Simulation summary

Q: What does SCAN give for ordered CuI0.25Cl0.75 [P-43m] (remark: doubtful: it includes the strain energy of another functional's geometry)?
A: The formation energy is -0.4 eV/atom.

Q: What does DFT-PBE give for In substituting for Sc in thortveitite (Sc2Si2O7) [C2/m] (1 in 6)?
A: The lattice constant a is 6.586 Å, the lattice constant b is 8.617 Å, the lattice constant c is 4.742 Å, the mean distance from the doped site to its 6 nearest neighbours is 2.207 Å and the change in volume per atom is 0.868 %.

Task: estimate the MACE-MPA-0 (machine-learned potential) result for the (100) rutile titania surface (13.9 Å film).
Answer: surface energy 0.6 J/m2
In experiments on TiO2 (rutile, P42/mnm), the mean surface energy is 2.2 J/m² (surface enthalpy).

Task: estimate the DFT-PBEsol result for a substitutional As impurity at the N site (AsN) (next to 6 Ta) in TaWN2 [Pmm2] (1 in 12).
Answer: density of states within about 0.4 eV of the Fermi level 0.370 states/eV per atom

Task: estimate the DFT (LDA) result for a (100) film of HfO2 (about 9 Å thick, with Sn for the outermost Hf).
Answer: electron affinity 5.2 eV

Task: estimate the SevenNet-0 (machine-learned potential) result for a freestanding sheet of In5GaTe4Se2.
Answer: energy of mixing from In5GaSe6 and In5GaTe6 as such sheets -0.921 meV/atom

Q: What does DFT-PBEsol give for Si2CGe [R3m]?
A: The lattice constant a is 3.508 Å, the lattice constant c is 17.68 Å, the density is 3.724 g/cm³, the mean distance to the nearest neighbour is 2.041 Å and the shortest distance between two atoms is 1.897 Å.

Task: estimate the DFT-PBEsol result for a neutral N-site vacancy (VN) in Ta4CN [P-3m1] (24-atom cell).
Answer: density of states within about 0.4 eV of the Fermi level 0.520 states/eV per atom